Benchmark for alpha-S

Band gap. Calculations give 3.08 eV with HSE06+D3, 2.22 eV with r²SCAN+rVV10 and 3.00 eV with HSE06 hybrid DFT. Experiment gives 2.65 eV (298 K), 2.6 eV (native sulfur, approximate) and 2.5 eV.